Simulation summary

At the DFT-LDA level, polar orthorhombic Hf0.5Zr0.5O2 (space group Pca2_1) with 9.38% of the cations replaced by La and 9.38% by V (unstressed, disorder represented by a single Hf13Zr13La3V3O64 quasirandom cell) (remark: not checked against measurements) shows an a-axis lattice constant of 5.288 Å, a b-axis lattice parameter of 5.018 Å and a unit-cell dimension along the c axis of 5.066 Å.
According to HSE, Pb substitutional at the Te site of freestanding single-layer 2H-MoTe2 (remark: the defect holds the carrier little better than the perfect sheet does; such values missed their lab check) has a transition level ε(−/2−) measured from the VBM of 1.72 eV, a transition level ε(−/2−) measured down from the CBM of -0.15 eV and a charge-state transition energy E(-1/-2) on the absolute vacuum scale of -3.50 eV.
According to r²SCAN, V_O with added Cl near the a-HfO2/a-InGaZnO4 interface (at a depth of 0.0 Å in amorphous HfO2 from interface 1) (remark: one site in one model; includes a wider rearrangement of the stack; a lower structure may be missing; not checked against measurements) has a reaction energy for defect passivation using Cl2 molecules as source or sink of atoms, Fermi level at the middle of the amorphous InGaZnO4 band gap (exothermic negative) of -1.38 eV and a DFT reaction energy of HCl passivation with 1/2 H2 by-product, EF at mid-gap in amorphous InGaZnO4 (negative values exothermic) of -0.42 eV.
According to r²SCAN, a Si vacancy near the interface of SiO2 on relaxed Si0.5Ge0.5(001) (8.9 Å into the Si0.5Ge0.5 from interface 2, at a site bonded to 2 Ge + 2 Si) (remark: one site in one model; not converged with the cell's size; the same calculation in HSE06 missed its lab check) has an E(0/-1) − EV, with EV of Si0.5Ge0.5 of 0.09 eV and an E(-1/-2) − EV, with EV of Si0.5Ge0.5 of 0.35 eV.
According to r²SCAN, an extra Ag atom in amorphous sp²-bonded BN (ensemble mean over amorphous models, lowest-energy site in each) (remark: not checked against measurements; the glass is a bond-switching model; the guest binds to a flaw of the glass in some cells; charge or spin leaves the guest in some cells; a charge between them is left out, as it didn't stay on the guest) has a transition level ε(+/−) measured from the VBM of 1.70 eV.
At the HSE06 on r2SCAN geometries level, an In atom (bonded to 5 O; 3.33 Å from the defect) at an O vacancy (charge +2; the missing O was bonded to 3 Ga; nearest metals Ga at 1.9 Å, Ga at 2.1 Å, Ga at 2.4 Å, Ga at 3.1 Å and In at 3.3 Å) in amorphous InGaO_x (In/Ga = 1/2) (remark: such values missed their lab check, which had only other elements; a learned potential made the glass) shows a nuclear quadrupole interaction constant C_Q(¹¹⁵In) of 264 MHz.
According to LDA on r2SCAN+rVV10 geometries, a freestanding HfO2 membrane with (111) faces and 6 cation layers, derived from the polar oIII polymorph (Pca2_1) (polar c axis, 1×2 supercell, 2 OH⁻ adsorbed on the positive surface and as many H⁺ on the negative, 2 La substituting for Hf and 1 O vacancy, all per 90 Å² cell, dopants in the central layers) (remark: not checked against measurements; sensitive to the arrangement of H; its sign can depend on which middle layer the dopants took) has a doping-induced change in the vacuum level difference (positive polar surface minus negative polar surface) of -0.89 eV.
At the r²SCAN level, an O atom (bonded to 2 In and 2 Zn; 2.54 Å from the defect) at two interstitial H from a split H2 (charge 0; as one H on metal and a hydroxyl; the metals nearest to either H are Zn at 1.7 Å, Zn at 1.8 Å, Zn at 2.2 Å, In at 2.6 Å and In at 2.8 Å) in amorphous In-Ga-Zn oxide (In:Ga:Zn = 2:1:3) (remark: not checked against measurements; a learned potential made the glass; with the core hole its sign may differ) shows an initial-state O 1s binding energy relative to the average for oxygen in the defect-free film of 0.30 eV and an O 1s binding energy shift in the initial-state approximation, relative to the same atom without the defect of 0.04 eV.
At the TASK level, V_O with added F near the a-Al2O3/a-SiO2 interface (at a depth of 1.7 Å in amorphous SiO2 from interface 1) (remark: one site in one model; shallow levels aren't counted; includes a wider rearrangement of the stack) shows a stable charge state at the VBM of amorphous Al2O3 of 1 e and a q at EF = E_CBM of amorphous Al2O3 of -1 e.
According to rev-vdW-DF2, the reaction Al(CH3)2* + WCl6* → Al(CH3)2Cl* + WCl5* on W(110) (remark: this method missed its lab check; no saddle was found on the path; further bonds break past the saddle; the top lies below the separated reactants or products) has an energy barrier of the proposed pathway from the isolated adsorbed reactants of -0.02 eV.
According to r²SCAN, a Zn atom (bonded to 4 O; 3.95 Å from the defect) at interstitial H (charge +1; as a hydroxyl; nearest metals Ga at 2.4 Å, Zn at 2.5 Å, Ga at 2.7 Å, Zn at 2.8 Å and In at 2.9 Å) in amorphous oxide with a metal composition of In:Ga:Zn = 1:1:2 (remark: not checked against measurements; a learned potential made the glass; without the cell's charged background, about 0.2 eV higher per unit of positive charge; with the core hole its sign may differ) has an initial-state Zn 1s binding energy relative to the average for zinc in the defect-free film of -0.09 eV and a Zn 1s binding energy shift in the initial-state approximation, relative to the same atom without the defect of 0.01 eV.
At the r2SCAN ΔSCF on r2SCAN+rVV10 geometries level, an N atom (in C8H24N4Ta; bonded to 2 C and Ta; N-C 1.45 Å, N-Ta 2.00 Å; one of 2 alike) of reacted Ta(NMe2)5 (split into C8H24FN4Ta (with F from the slab, with no bond to the surface) and C2H6N (on Si)) on F/Si(100)-(2×1) (1 ML, one F per dimer atom) (0.85 nm⁻² coverage) (remark: its lab check passed, but had no case like this; other products may be lower) shows a BE(N 1s) relative to E_vac of the surface prior to adsorption (single-line experimental calibration) of 403.67 eV.
According to DD-PBE0 on HSE06 geometries, a substitutional lithium impurity at the aluminum site neighboring a substitutional titanium impurity at the aluminum site in wurtzite aluminum nitride (space group P63mc, no. 186) (charge +1, spin 1, about C1 symmetry, nucleus: Al with 4 N at 1.87 to 1.89 Å, 4.61 Å from the atom with the most spin) (remark: the ground state is unsure; the isotropic part lacks core polarization) has a ²⁷Al Fermi contact coupling A_iso of -13.5 MHz and a b(²⁷Al) = (A∥ − A_iso)/2 of 0.65 MHz.
At the PBEsol ΔSCF on HSE06 geometries level, an N atom (bonded to 1 H at 1.01 Å and 2 Si at 1.71 to 1.75 Å; 5.1 Å from the defect's centre; 2.9 Å into the amorphous Si3N4 from the other interface) at an N vacancy (charge 0; spin moment 1 μB; 5.8 Å into the amorphous Si3N4 from the interface) in a stack of SiO2/Si3N4 stack (remark: atoms' shifts narrowly missed their lab check; one small model of the interface; atoms move off their sites; a lower structure may be missing) shows an initial-state component of the N 1s binding-energy shift, referenced to the average peak position inside the pristine a-Si3N4 of 0.01 eV and a final-state contribution to the N 1s core-level shift relative to the mean line inside defect-free amorphous Si3N4 of 0.41 eV.
At the rev-vdW-DF2 level, the band of the bend of OH bonded to three La (the 3rd highest in wavenumber of 4 such; 2 modes per cell) at the reacting site before the step O-H* + HfCl4 → O-HfCl3* + HCl on hydroxylated hexagonal La2O3(0001), with 10.0 OH per nm² (1.2 nm² cell) (remark: such values missed their lab check in r2SCAN+rVV10; one of several forms of this termination) shows an ω_harm (intensity-weighted mean) of 553 cm-1.
At the HSE06 on r2SCAN geometries level, a Ga atom (bonded to 5 O at 1.90 to 1.99 Å) in amorphous GaZnO_x (Ga/Zn = 1/1) (defect-free, melt-quenched sample 4) (remark: such values missed their lab check; a learned potential made the glass) shows a quadrupole interaction constant C_Q of the ⁷¹Ga nucleus of 15.9 MHz.
At the HSE06-D3(BJ) on r2SCAN+rVV10 geometries level, a 4-layer GaS slab in the AbbA/CaaC/AbbA/BccB stacking order (sites labeled bottom to top, uppercase for anions and lowercase for cations) (remark: not checked against measurements) shows a change in electrostatic potential from the bottom vacuum to the top vacuum of -6.9 mV and an out-of-plane 2D polarisation (positive upwards) of -0.061 pC/m.
At the r²SCAN level, a fluorine interstitial in tetragonal lead titanium oxide (space group P4mm, no. 99) (remark: the guest may have taken a host atom's site; this charge state isn't settled) shows a net atomic charge of F from Bader analysis, defect charge state +3 of -0.76 e.
According to r²SCAN, an O atom (bonded to 4 In; 2.88 Å from the defect) at an O vacancy holding two H (charge 0; as two H on metals; the missing O was bonded to 2 In and 1 Zn; nearest metals Zn at 1.9 Å, In at 2.2 Å, In at 2.4 Å, Zn at 3.2 Å and In at 3.4 Å) in amorphous InZnO_x (In/Zn = 5/1) (remark: such values missed their lab check; a learned potential made the glass; the structure isn't a minimum in HSE06) has an electric quadrupole coupling constant C_Q of the O-17 nucleus of -1.86 MHz and a quadrupolar asymmetry parameter ηQ of 0.33.
At the PBE0-D3(BJ)//ωB97X-D3(BJ) level, the gas-phase insertion Ti(CH3)Cl3 + SiCl2 → Ti(SiCl2CH3)Cl3 (remark: the same calculation in ωB97M-V missed its lab check on transition metals' reaction enthalpies) shows a ΔrH(298 K) of -167.1 kJ mol⁻¹.
According to PBEsol ΔSCF on HSE06 geometries, a Ga atom (bonded to 3 N at 1.90 to 1.91 Å and 1 S at 2.25 Å; bonded to the added S; 1.5 Å into the GaN from the interface at the N face (000-1) of GaN) at an N dangling bond (backed by three Ga) with S in place of the N (charge 0; 0.4 Å into the GaN from the interface at the N face (000-1) of GaN) in a stack of SiO2/GaN (polar faces) (remark: atoms' shifts narrowly missed their lab check; one small model of the interface) has a Ga 2p binding energy shift with respect to the same atom without the defect of 0.03 eV, an initial-state part of the defect-induced Ga 2p BE shift (same atom, with vs. without the defect) of 0.21 eV and a final-state relaxation contribution to the Ga 2p BE shift vs. the same atom with no defect of -0.18 eV.
According to r²SCAN, intragranular diffusion of Se in bulk Rh (remark: this method missed its lab check) has a diffusion activation energy Q, including any defect formation of 2.62 eV.
At the DD-r2SCAN level, a substitutional palladium impurity at the gallium site in zincblende gallium(III) arsenide (spin state with total moment 3 μB for defect charge 0 and 2 μB for defect charge -1) (remark: the spin is unsure) shows a transition level ε(0/−) measured from the VBM of 0.58 eV and a transition level ε(0/−) measured down from the CBM of 0.76 eV.
At the rev-vdW-DF2//r2SCAN+rVV10 level, the reaction N2H4(g) → N2H3* + H* (dissociative adsorption; N2H3 goes to the Ga atom and H to the N atom) at two top atoms that face each other across a trough (bare Ga and bare N) on bare GaN(10-10) (surface cell area 1.32 nm²) (remark: not checked against measurements) shows a ΔE_ads before reaction (negative if bound) of -2.01 eV and an E_rxn (product vs. separated reactants) of -2.39 eV.